Computed values

RPBE ΔSCF on r²SCAN+rVV10 geometries run on uncovered (0001) face of cobalt, Ru atom (in C8H10O2Ru; bonded to 6 C, and to 2 Co of the surface) of the adsorbed product of the step Ru(dmbd)(CO)3 → Ru(dmbd)(CO)2* + CO* (dmbd = 2,3-dimethylbutadiene), coverage = 1.19/nm2 (remark: its lab check passed, but had no case like this; its calibration, in a metal, may not carry over; the product may have lower forms; less sure for a transition metal in a compound) finished: Ru 3d5/2 BE (vs. E_F, one-point calibration to experiment) = 280.04 eV
rev-vdW-DF2 run on Al₃Ni₂ (011̄1) surface (P3̄m1), outer planes as cut: Ni/Al/Al/Ni at depths of 0.0/0.4/1.4/1.8 Å, axes: 4.0 × 4.0 × 4.9 Å (remark: not checked against measurements) finished: workfunction = 4.77 eV
r²SCAN+rVV10 run on vacuum-separated HfO₂ (101) slab containing 3 cation layers and constructed from the monoclinic structure (space group P21/c), clean slab (remark: not checked against measurements; the film left that phase as it relaxed, and what it became depends on the search; the k-mesh can miss a band edge) finished: ionisation energy I (mean of top and bottom faces) = 7.78 eV, electron affinity referenced to the mean vacuum level of the two surfaces = 3.32 eV, computed E_g (counting any surface states) = 4.46 eV
r²SCAN-D4//ωB97X-D3(BJ) run on gas-phase dissociation SnH2Me → SnHMe + H (remark: not checked against measurements) finished: bond cleavage energy at 0 K = 2.11 eV
scalar-relativistic ωB97M-V run on isolated system of one neutral sulfur atom and one neutral osmium atom, lowest potential curve found, separated-atom asymptote set to zero (remark: not checked against measurements) finished: interaction energy at a separation of 0.3 Å = 7130.7 eV, interaction energy at a separation of 0.35 Å = 4776.8 eV, interaction energy at a separation of 0.4 Å = 3309.8 eV, interaction energy at a separation of 0.45 Å = 2337.0 eV, interaction energy at a separation of 0.5 Å = 1680.3 eV, interaction energy at a separation of 0.6 Å = 926.1 eV
r²SCAN + Boltzmann transport with electron-phonon scattering run on epsilon1-Cu₃Ge (Pmmn), a < c < b (remark: this method missed its lab check on Hall coefficients for a constant mean free path) finished: low-field Hall coefficient R_0 for H ∥ a at T = 295 K = 1.38 ×10⁻¹⁰ m³/C, ordinary Hall coefficient for B ∥ b and ω_cτ ≪ 1 at 295 K (R_H < 0 for electrons) = 0.528 ×10⁻¹⁰ m³/C, initial slope dρ_H/dB of the ordinary Hall resistivity at 295 K for B ∥ c (negative if electron-like) = 1.14 ×10⁻¹⁰ m³/C, direction-averaged ordinary low-field Hall coefficient R_H at 295 K (negative for electrons) = 1.02 ×10⁻¹⁰ m³/C, phonon-limited Hall mobility at 295 K from direction-averaged transport coefficients = 14 cm² V⁻¹ s⁻¹
a collision-limit estimate on ωB97M(2)//PBE0-D3(BJ) run on gas-phase reaction HfCl3(OH) → HfCl3 + OH (remark: not checked against measurements) finished: log10 of the upper limit to the high-pressure-limit rate constant (s⁻¹) at 200 °C = -44.0, log10 of the upper limit to the high-pressure-limit rate constant (s⁻¹) at 300 °C = -33.4, log10 of the upper limit to the high-pressure-limit rate constant (s⁻¹) at 400 °C = -25.9
transition-state theory on ωB97M-V//r²SCAN+rVV10 run on a-SiO₂ with a surface OH coverage of 4.1 per nm², reaction O-[C3H9Si]* + HfCp2Me2 → O-Hf(C5H5)2Me* + [C3H9Si]Me (HfCp2Me2 = bis(cyclopentadienyl)dimethylhafnium) at a full inhibitor layer of (dimethylamino)trimethylsilane (bound by SiMe3(NMe2) + H* → SiC3H9* + C2H7N; 2.8 per nm²), less one molecule per cell,, 1.45 nm² supercell, gas pressure 10 Pa (remark: not checked against measurements; an unconfirmed saddle; one patch of a glass that a learned potential made; the slab has a lower form; with estimated vibrations) finished: log10(k/s⁻¹) from the adsorbed state at 250 °C = -9.1
scalar-relativistic r²SCAN run on isolated system of one neutral lithium atom and one neutral yttrium atom, lowest potential curve found, separated-atom asymptote set to zero (remark: not checked against measurements) finished: interaction energy at a separation of 0.8 Å = 72.89 eV, interaction energy at a separation of 0.9 Å = 48.83 eV, interaction energy at a separation of 1 Å = 32.80 eV, interaction energy at a separation of 1.1 Å = 21.98 eV, interaction energy at a separation of 1.2 Å = 14.72 eV, interaction energy at a separation of 1.3 Å = 9.909 eV
one-shot HSE06 on r²SCAN+rVV10 orbitals and geometries run on unsupported (110) nanosheet of 12 cation layers taken from cubic rock-salt AlN (Fm-3m), clean slab (remark: this method missed its lab check; the k-mesh can miss a band edge) finished: bulk-referenced ionization potential (average of the two surfaces) = 6.12 eV
DFT-r2SCAN run on a-In-Ga-O (In:Ga = 1:5) containing an O_i defect, charge 0, as a peroxide ion, with O bonded to Ga at 1.95 Å, Ga at 1.98 Å, and O bonded to Ga at 1.92 Å, In at 2.58 Å (remark: a learned potential made the glass) finished: oxygen–oxygen bond length = 1.452 Å, wavenumber of the highest harmonic normal mode of the defect in a frozen host = 950 cm⁻¹, average Bader charge of those O atoms = -0.70 e
DD-RSH-CAM run on CaF2 (Fm-3m), W on Ca's site finished: full width at half maximum of the emission band at 300 K for electron capture at charge +3 = 1.09 eV
LAK on r²SCAN geometries run on amorphous phase of In-Ga-Zn-O with 10:1:1 cation stoichiometry, O atom (bonded to 2 In and 1 Zn at 1.99 to 2.05 Å), non-defective cell, melt-quench realization 2 (remark: such values missed their lab check; a learned potential made the glass) finished: C_Q(¹⁷O) = 4.24 MHz
r²SCAN+rVV10 run on layered hexagonal (held flat) AlN with Mg on 16.7% of the cation sites and Zr on 16.7% of the cation sites, stress-free, one quasi-random Al32Mg8Zr8N48 cell (remark: not checked against measurements) finished: energy difference from the wurtzite phase, E − E_wurtzite = 101.5 meV per formula unit
DFT-r2SCAN run on Mo (Im3̄m), Br–vacancy complex, equilibrated vacancies, P_HBr = P_H₂ = 1 bar, provided no compound phase forms (remark: not checked against measurements) finished: common logarithm of the equilibrium Br-to-host atom ratio in solid solution at 100 °C = -59.0, common logarithm of the equilibrium Br-to-host atom ratio in solid solution at 400 °C = -34.6, common logarithm of the equilibrium Br-to-host atom ratio in solid solution at 800 °C = -23.2
DFT-r2SCAN run on ZrO₂ with the monoclinic P21/c structure, Zn acceptors on 3.12% of the cation sublattice, O-site vacancies (1.56%) providing charge compensation, Zr₃₁ZnO₆₃ SQS supercell, one configuration, matched to the polar phase's (001) plane at 0% biaxial strain, own lowest-energy orientation (remark: not checked against measurements) finished: computed E_g (counting any defect levels) = 4.18 eV
RPBE//rev-vdW-DF2 run on the reaction Rh(CH2CHCH2)2* + O* → Rh(CH2CHCH2)* + CH2CHCH2O* on Rh(111) (remark: this method puts whole depositions too far uphill) finished: ΔE_r (each adsorbed species calculated separately) = 0.27 eV
HSE06 on r²SCAN+rVV10 geometries run on rock salt AlN with Mg on 8.33% of the cation sites and Zr on 8.33% of the cation sites, stress-free, one quasi-random Al40Mg4Zr4N48 cell (remark: the same calculation in r2SCAN+rVV10 missed its lab check) finished: energy difference from the wurtzite phase, E − E_wurtzite = 218.1 meV per formula unit
ωB97X-D3(BJ) run on gaseous Al(NCO)⁺, doublet, cation of: (isocyanato)aluminium finished: charge on the Al atom from Hirshfeld population analysis (HPA) = 1.08 e, Hirshfeld charge on the isocyanato ligand = -0.08 e, integrated spin density on the Al atom (Hirshfeld partitioning) = 0.93, Hirshfeld spin population on the isocyanato ligand = 0.07
r²SCAN ΔSCF on r²SCAN+rVV10 geometries run on clean NiSi(010) surface (indexed in Pnma with b as the shortest axis), Cl atom (bonded to Ti, and to Ni of the surface) of intact adsorbed TiCl4, coverage = 0.89/nm2 (remark: its lab check passed, but had no case like this; the thin slab distorts; the surface is metastable, as it has a lower form; may be in another magnetic state; at best metastable, as a reacted form is lower) finished: Cl 2p3/2 BE (vs. E_F, one-point calibration to experiment) = 198.30 eV
rev-vdW-DF2 run on the reaction SiCl2F2* → SiCl2F* + F* on Si-terminated PtSi(011) (axes b < a < c) finished: Si-F bond length in the transition state (breaking bond) = 1.78 Å, magnitude of the imaginary vibrational wavenumber at the saddle point, slab kept rigid = 129 cm⁻¹, Bader charge on the adsorbate in the transition state (net) = -0.50 e, ZPE correction to the forward barrier = -0.05 eV
PBEsol + Boltzmann transport run on CaP₂Pd₂ (I4/mmm) (remark: the same calculation in r2SCAN missed its lab check) finished: ρ_ph along the a axis at 673 K = 63.5 μΩ-cm, ρ_c(673 K), phonon-limited = 25.6 μΩ-cm, phonon-limited electrical resistivity at 673 K, averaged over directions = 42.5 μΩ-cm
LDA on r²SCAN+rVV10 geometries run on shorted SrNbO₃(001)/PbZr₀.₅Ti₀.₅O₃(001)/SrNbO₃(001) MFM stack (tetragonal P4mm ferroelectric, SrO electrode termination), 17 cation planes thick, ending in (Zr,Ti)O2, ordered alloy, cubic perovskite SrNbO3 strained to fit the film, abrupt single-domain model (remark: not checked against measurements; sensitive to the k-mesh; carriers spilled into the film in r2SCAN+rVV10, so barriers and fields reflect a pinned band edge, not the interface) finished: out-of-plane internal field E_int in the film (positive if parallel to the polarization) = -2.3 MV/cm
DFT-r2SCAN run on amorphous In-Ga-Zn oxide (In:Ga:Zn = 4:2:3), Zn atom (bonded to 5 O; 3.49 Å from the defect) at interstitial H (charge -1; as H on metal; nearest metals In at 1.9 Å, In at 1.9 Å, Zn at 3.5 Å, Zn at 3.5 Å and In at 3.6 Å) (remark: not checked against measurements; a learned potential made the glass; usually not the lowest form at this charge; includes a lasting rearrangement of the glass; without the cell's charged background, about 0.2 eV higher per unit of positive charge; with the core hole its sign may differ) finished: initial-state Zn 1s binding energy relative to the average for zinc in the defect-free film = 0.01 eV, Zn 1s BE shift (initial state only, same atom, defective minus pristine) = -0.07 eV
DFT-r2SCAN run on reduced-density amorphous InGaZnO₄ (ρ = 5.53 g cm⁻³), O atom (bonded to 1 In, 1 Ga and 1 Zn; 2.28 Å from the defect) at interstitial H (charge -1; as a hydroxyl; nearest metals Zn at 2.4 Å, Zn at 2.4 Å, Ga at 2.5 Å, In at 2.9 Å and Ga at 2.9 Å) (remark: such values missed their lab check; a learned potential made the glass; metals trap two of the electrons, and in HSE06 such forms are almost never as stable as charge +1; includes a lasting rearrangement of the glass) finished: C_Q(¹⁷O) = 4.78 MHz, EFG asymmetry parameter η = 0.56
DD-PBE0 on HSE06 geometries run on zinc-blende InP, point defect v_In, charge state 0, total spin 1/2, point group approx. Cs (remark: a lower, rearranged state exists; the state is in doubt) finished: summed spin population Σρ(In) = 0.62 electrons, summed spin population Σρ(P) = 0.38 electrons
DFT-PBEsol run on Ru at the Σ13 symmetric tilt grain boundary of fcc Cu with boundary plane (431) and tilt axis [1̄11], 1 solute atom per 0.98 nm² (remark: only its sign in r2SCAN was checked against measurements) finished: change in Griffith work of interfacial separation per solute atom (Rice-Wang, negative if embrittling), solute kept at the site where cleavage finds it = 0.60 eV
r²SCAN+rVV10 run on SiH3(NMe2) adsorbed on a free monolayer of WS2, undissociated, 0.72 molecules/nm² finished: closest nonbonded contact between adsorbate H and surface S = 2.92 Å
rev-vdW-DF2 with spin-orbit coupling run on 5-layer stack of WSe2 in AbA CaC AbA BcB CaC stacking, stacking listed bottom to top, anions in uppercase (remark: not checked against measurements) finished: vacuum-aligned CBM at fractional position 0.56 along Γ→K (top-side vacuum reference) = -4.234 eV, projected weight of the lowest-energy conduction band state on layer 1 from the bottom = 14 %, projected weight of the lowest-energy conduction band state on layer 2 from the bottom = 42 %, projected weight of the lowest-energy conduction band state on layer 3 from the bottom = 30 %, projected weight of the lowest-energy conduction band state on layer 4 from the bottom = 12 %, projected weight of the lowest-energy conduction band state on layer 5 from the bottom = 2 %
DFT-HSE06 run on O-site vacancy in amorphous quaternary In–Ga–Zn–O, In:Ga:Zn = 1:1:2 (remark: a learned potential made the glass; not checked against measurements) finished: standard deviation among sites of the lowest single-hop migration barrier of the vacancy, charge state +2 = 0.29 eV
rev-vdW-DF2//r²SCAN+rVV10 run on fluorinated w-ZnO(101̄0) (11.9 F/nm²), reaction Zn* + DME(g) → Zn(DME)* (DME = 1,2-dimethoxyethane) at a top Zn atom (originally bonded to 4 F and 1 O), surface unit cell of 1.34 nm² (remark: not checked against measurements; the surface is metastable, as it has a lower form) finished: reaction energy of the ligand's uptake = -1.14 eV
ωB97M-V/SMD//B3LYP-D4 run on Si–Ge scission in SiGe by F⁻(aq) with NH₄⁺(aq) (cluster model: SiH₂(GeH₃)-GeH₃), 3 extra explicit H2O, [preassociated etchant] = 1 M, direct route, no adduct (remark: this method missed its lab check) finished: G(reactant complex) − G(separated reactants) at 25 °C = 29.5 kJ/mol, Gibbs energy of the first intermediate relative to the separated reactants (with the bond broken and a new group on the center, 25 °C) = 68.7 kJ/mol, second-intermediate free energy referenced to the free reactants (bond broken, entering group bonded to the centre, 25 °C) = 68.6 kJ/mol, TS3 free energy referenced to the free reactants (H transfer, 25 °C) = 82.8 kJ/mol, ΔG(separated reactants → product complex) at 25 °C = -15.0 kJ/mol